Calculated properties

Crystal  Space group  Case  Method  Remark  Result
a-In–Ga–Zn–O with cation ratio In:Ga:Zn = 2:3:1  -  O atom (bonded to 1 In and 2 Ga; 3.52 Å from the defect) at interstitial H (charge +1; as a hydroxyl; nearest metals Ga at 2.3 Å, Zn at 2.5 Å, In at 2.6 Å, Ga at 3.0 Å and In at 3.2 Å)  LAK on r2SCAN geometries  such values missed their lab check; a learned potential made the glass  electric quadrupole coupling constant C_Q of the O-17 nucleus 4.74 MHz
freestanding (011)-oriented ZrO2 thin film 8 cation layers thick, cut from the ferroelectric orthorhombic Pca2_1 phase  -  c as the polar axis, uptake of 4 H2O per surface plus transfer of 1 H⁺ from the positive to the negative surface, cell area 38 Å²  one-shot HSE06 on r2SCAN+rVV10 orbitals and geometries  not checked against measurements; some molecules are loosely bound and turn easily; sensitive to the arrangement of H; the k-mesh can miss a band edge  E_vac − E_CBM(bulk) at the negative polar face 0.86 eV
hydroxylated (0001) surface of wurtzite ZnO with 5.6 bridging OH groups per nm²  -  O atom (in C2H7OSn; bonded to H and Sn, and to Zn of the surface; donating an H bond to O) of the adsorbed product of the step O-SnMe3* + H2O → O-SnMe2(OH)* + CH4 (earlier: SnMe4 binds at O-H and loses Me as CH4), coverage = 0.92/nm2  PBEsol ΔSCF on r2SCAN+rVV10 geometries  its lab check passed, but had no case like this; the slab has an unscreened polarization field; the slab's own field lowers the top's lines by roughly 0.2 eV against the substrate's; the product may have lower forms  E_B(O 1s) (adsorbate-free surface E_vac = 0, calibrated to one experimental line) 534.51 eV; O 1s binding energy shift relative to the substrate peak 0.98 eV
zinc blende indium phosphide  F-43m  H in an interstitial position neighboring a N dopant on a P site, charge 0, spin 1/2, about C3v symmetry, nucleus: P with 4 In at 2.55 Å, 2.55 Å from the atom with the most spin, mean of 3 alike  r2SCAN on HSE06 geometries  the isotropic part lacks core polarization  ³¹P Fermi contact hyperfine constant 120 MHz; axial hyperfine parameter b of phosphorus-31 (with A∥ = a + 2b) 17.8 MHz
InGaZnO4 (IGZO)  P2/m  Rh dopant on a Ga site, Ga and Zn ordered in rows, charge -1, spin 1/2, about Cs symmetry, nucleus: Ga with 5 O at 1.92 to 1.98 Å, 3.1 Å from the atom with the most spin  HSE06 hybrid DFT  the isotropic part lacks core polarization  Fermi contact term for ⁶⁹Ga -13.0 MHz; axial hyperfine coupling constant b of ⁶⁹Ga (with A∥ = a + 2b) 0.41 MHz
hexagonal gallium nitride  -  Sc dopant on a Ga site neighboring a P dopant on a N site, overall spin moment 1 μB when the defect charge is +1, 0 μB when it is 0  HISS  the pair isn't bound at some charges; such barriers missed their lab check, and real ones can be far lower  classical hole-capture energy barrier from the crossing of the configuration-coordinate curves, initial charge 0 0.00 eV; Marcus hole-capture barrier, q = 0 0.00 eV
the reaction SiClI3* → SiClI2* + I* on Co/Si-terminated CoSi2(110)  -  -  harmonic transition-state theory on optB88-vdW//rev-vdW-DF2  the same calculation in rev-vdW-DF2 missed its lab check on barriers  lg(k_fwd/s⁻¹) at 200 °C 12.2; lg(k_fwd/s⁻¹) at 300 °C 12.4; lg(k_fwd/s⁻¹) at 400 °C 12.5; common logarithm of the rate constant of the back reaction in s⁻¹ per site, at 300 °C and unit coverages -0.1; common logarithm of the reaction probability per molecule striking the surface from the gas at 300 °C 0.0
bare rutile GeO2(110)  -  ordered monolayer of the alcohol C12H26O (R-OH → RO* + H*, R = dodecyl, H* on a surface anion), areal density 4.2 nm⁻², 3-molecule supercell  rev-vdW-DF2  not checked against measurements; sensitive to the slab's thickness; protons moved, so the layer isn't quite the equation's product  grafting energy per molecule from the vapour onto the ungrafted surface (favourable when negative) -2.21 eV; ΔE_rxn per unit area (vs uncoated surface + gas, negative if exothermic) -9.3 eV/nm²
the reaction SiF4* → SiF3* + F* on Ru/Si-terminated CsCl-type RuSi(110) precovered with 14.4 Si per nm²  -  0.97 nm² cell  harmonic transition-state theory on RPBE//rev-vdW-DF2  the surface itself rearranges  common logarithm of the rate constant of the back reaction in s⁻¹ per site, at 300 °C and unit coverages -1.7
hexagonal wurtzite AlN(0001) slab between the Ti-terminated (111) surfaces of two TiN electrodes shorted together  -  8 cation planes thick, rock-salt TiN strained to fit the film, abrupt single-domain model, with 1 N added for each outermost cation at its top interface, at the top electrode  PBEsol on r2SCAN+rVV10 geometries  the same calculation in r2SCAN+rVV10 missed its lab check; an electrode reconstructed; includes any change in the interface's bonding  n-type SBH difference between polarization states (away from minus toward the electrode) 0.64 eV
CH3CHI adsorbed on Ru(0001) precovered with 1.3 hfac per nm²  -  1.59 nm² cell, hfac: hexafluoroacetylacetonate  r2SCAN+rVV10//rev-vdW-DF2  the same calculation in rev-vdW-DF2 missed its lab check on clean surfaces  formation energy relative to CH4(g), HI(g) and H2(g) -0.14 eV
second transition state in the aqueous cleavage of the Si-Si bond of Si(OH)2-Si on an edge of a ten-atom cage cut from silicon and capped with H, as on a (100) face (a cluster model of silicon) by water (helped by H3PO4)  -  3 further explicit waters, etchant at 1 mol/L, associative path; at this point: Si-Si breaks and H transfer  B3LYP-D4/C-PCM  -  Si–Si_LG distance (LG: leaving group) 3.143 Å; magnitude of the imaginary wavenumber 347 cm^-1